| crystal | space group | case | theory | remark | result |
|---|---|---|---|---|---|
| vanadium nickel phosphide (VNiP) | P-62m | Se substituting for P (Se_{P}) (3-fold site), 1 in every 9 substituted | LDA | - | average DOS within approximately ±0.4 eV of the Fermi level 0.964 states/eV per atom |
| NbAu intermetallic | Cmme | - | HSE06 | - | average DOS within approximately ±0.2 eV of the Fermi level 0.584 states/eV per atom; average Fermi velocity 5.532 10⁵ m/s |
| BaAgSbSe3 | P21/m | Bi substituting for Sb (Bi_{Sb}), 1 in every 4 substituted | HSE06 | doubtful: it includes the strain energy of another functional's geometry | substitution energy -0.49 eV |
| molybdenum phosphide (MoP) | P3m1 | Lu substituting for Mo (Lu_{Mo}), 1 in every 18 substituted | PBEsol | - | substitution energy 0.02 eV |
| lithium copper oxide (Li5CuO4) | - | (100)-cut slab, around 10 Å in thickness, indices relative to the ordered structure's axes | HSE06 | - | calculated VBM–CBM gap 2.75 eV |
| CdBiS2Cl | C2/m | - | HSE06 | - | calculated maximum bandgap in the neighbourhood of the Fermi energy 2.606 eV; calculated electronic gap between occupied and empty levels 2.606 eV |
| InGaPAs(0 1 0) surface | Pmm2 | 10.2 Å thick | PBEsol | - | surface energy γ 0.66 J m-2 |
| tantalum rhodium phosphide (TaRhP) | Pnma | (0 1 0) slab, 5.6 Å thick | r2SCAN+SOC | - | average DOS within approximately ±0.2 eV of the Fermi level 0.646 states/eV per atom |
| HfZrAsP | P-6m2 | - | r2SCAN+SOC | - | average DOS within approximately ±0.4 eV of the Fermi level 0.273 states/eV per atom |
| cristobalite-type GeO2(0 0 1) surface | P41212 | 9.0 Å thick | r2SCAN | - | valence band maximum below the vacuum level 8.35 eV |
| NbWTe4 | Cm | sheet, 2 layers | rev-vdW-DF2 | - | vacuum work function 5.19 eV |
| Zn2Mo3O8 | P63mc | Si substituting for O (next to 2 Mo and 1 Zn), 1 in 16 | r2SCAN | doubtful: the reference from which the result counts may be unsound | relative change in volume per atom -0.634 % |